Computed values

Task: estimate the LAK on r2SCAN geometries result for an In atom (with a share of the trapped electrons; neighbours O at 2.10, 2.11, 2.23 and 2.36 Å; nearest metal In at 2.70 Å; 1.76 Å from the defect) at an O vacancy (charge 0; the missing O was bonded to 2 In and 1 Zn; nearest metals In at 1.8 Å, In at 1.8 Å, Zn at 2.9 Å, Zn at 3.4 Å and Ga at 3.6 Å) in InGaZnO4 in the amorphous state (remark: such values missed their lab check, which had only other elements; a learned potential made the glass).
Answer: nuclear quadrupole interaction constant C_Q(¹¹⁵In) -327 MHz and quadrupolar asymmetry 0.79

Q: What does r2SCAN with semicore states give for an In atom (bonded to 5 O at 2.07 to 2.27 Å) in amorphous In-Ga-Zn oxide (In:Ga:Zn = 10:1:1) (defect-free, quenched sample 3) (remark: such values missed their lab check, which had only other elements; a learned potential made the glass; the sign means little, as η is near 1)?
A: The nuclear quadrupole interaction constant C_Q(¹¹⁵In) is 297 MHz.

Q: What does LAK on r2SCAN geometries give for an In atom (bonded to 6 O at 2.10 to 2.29 Å) in amorphous In-Ga-Zn oxide (In:Ga:Zn = 2:1:2) (defect-free, quenched sample 4) (remark: such values missed their lab check, which had only other elements; a learned potential made the glass)?
A: The nuclear quadrupole interaction constant C_Q(¹¹⁵In) is -112 MHz.

Q: What does LAK on r2SCAN geometries give for an In atom (bonded to 6 O; to 7 O without the defect; 3.61 Å from the defect) at an O vacancy holding one H (charge -1; as H on metal; the missing O was bonded to 1 In and 2 Ga; nearest metals Ga at 1.8 Å, In at 2.0 Å, Ga at 2.7 Å, Ga at 3.0 Å and Ga at 3.5 Å) in non-crystalline In-Ga oxide of metal composition In:Ga = 3:1 (remark: such values missed their lab check, which had only other elements; a learned potential made the glass; it may ionize in a larger cell; metals trap two of the electrons, and in HSE06 such forms are almost never as stable as charge +1)?
A: The nuclear quadrupole interaction constant C_Q(¹¹⁵In) is -116 MHz.

Task: estimate the HSE06 on r2SCAN geometries result for an In atom (bonded to 5 O; 2.51 Å from the defect) at interstitial H (charge +1; as a hydroxyl; nearest metals In at 2.5 Å, In at 2.5 Å, In at 2.7 Å, In at 2.8 Å and In at 2.9 Å) in In2O3 in the amorphous state (remark: such values missed their lab check, which had only other elements; a learned potential made the glass).
Answer: nuclear quadrupole interaction constant C_Q(¹¹⁵In) 182 MHz

Q: What does r2SCAN meta-GGA give for an In atom (bonded to 6 O; 2.60 Å from the defect) at interstitial H (charge +1; as a hydroxyl; nearest metals In at 2.6 Å, In at 2.6 Å, In at 2.7 Å, Ga at 2.8 Å and Ga at 2.9 Å) in amorphous multicomponent oxide with In, Ga and Zn cations in a mole ratio of 3:1:2 (remark: such values missed their lab check, which had only other elements; a learned potential made the glass)?
A: The nuclear quadrupole interaction constant C_Q(¹¹⁵In) is 216 MHz and the quadrupolar asymmetry is 0.53.

Task: estimate the HSE06 on r2SCAN geometries result for an In atom (bonded to 5 O; 3.70 Å from the defect) at an O vacancy (charge 0; the missing O was bonded to 2 In, 1 Ga and 1 Zn; nearest metals In at 1.4 Å, Ga at 1.7 Å, Zn at 2.5 Å, In at 2.5 Å and In at 3.7 Å) in amorphous multicomponent oxide with In, Ga and Zn cations in a mole ratio of 3:1:1 (remark: such values missed their lab check, which had only other elements; a learned potential made the glass).
Answer: nuclear quadrupole interaction constant C_Q(¹¹⁵In) 191 MHz

Task: estimate the LAK on r2SCAN geometries result for an In atom (bonded to 6 O; 3.89 Å from the defect) at interstitial H (charge -1; as a hydroxyl; nearest metals In at 2.6 Å, In at 2.6 Å, Zn at 2.7 Å, In at 2.7 Å and In at 2.9 Å) in non-crystalline In-Zn oxide of metal composition In:Zn = 1:1 (remark: such values missed their lab check, which had only other elements; a learned potential made the glass; it may ionize in a larger cell; metals trap two of the electrons, and in HSE06 such forms are almost never as stable as charge +1).
Answer: nuclear quadrupole interaction constant C_Q(¹¹⁵In) -135 MHz

Q: What does HSE06 on r2SCAN geometries give for an In atom (with a share of the trapped electrons; neighbours O at 2.17, 2.30, 2.33, 2.36 and 2.43 Å; nearest metal Ga at 2.76 Å; 2.96 Å from the defect) at interstitial H (charge -1; as a hydroxyl; nearest metals Zn at 2.5 Å, Ga at 2.8 Å, In at 2.8 Å, In at 3.0 Å and In at 3.0 Å) in amorphous multicomponent oxide with In, Ga and Zn cations in a mole ratio of 2:1:1 (remark: such values missed their lab check, which had only other elements; a learned potential made the glass; it may ionize in a larger cell; metals trap two of the electrons, and in HSE06 such forms are almost never as stable as charge +1)?
A: The nuclear quadrupole interaction constant C_Q(¹¹⁵In) is -261 MHz and the quadrupolar asymmetry is 0.41.

Task: estimate the LAK on r2SCAN geometries result for an In atom (bonded to 5 O at 2.10 to 2.24 Å) in amorphous multicomponent oxide with In, Ga and Zn cations in a mole ratio of 4:1:1 (defect-free, quenched sample 4) (remark: such values missed their lab check, which had only other elements; a learned potential made the glass).
Answer: nuclear quadrupole interaction constant C_Q(¹¹⁵In) 241 MHz

Q: What does HSE06 on r2SCAN geometries give for an In atom (bonded to 5 O; 3.91 Å from the defect) at an O vacancy (charge +2; the missing O was bonded to 2 In, 1 Ga and 1 Zn; nearest metals Zn at 2.0 Å, In at 2.3 Å, In at 2.4 Å, Ga at 2.5 Å and Ga at 2.7 Å) in amorphous In-Ga-Zn oxide (In:Ga:Zn = 4:2:3) (remark: such values missed their lab check, which had only other elements; a learned potential made the glass)?
A: The nuclear quadrupole interaction constant C_Q(¹¹⁵In) is -206 MHz.

Task: estimate the r2SCAN with semicore states result for an In atom (bonded to 6 O at 2.07 to 2.26 Å) in amorphous multicomponent oxide with In, Ga and Zn cations in a mole ratio of 5:1:3 (defect-free, quenched sample 2) (remark: such values missed their lab check, which had only other elements; a learned potential made the glass).
Answer: nuclear quadrupole interaction constant C_Q(¹¹⁵In) -228 MHz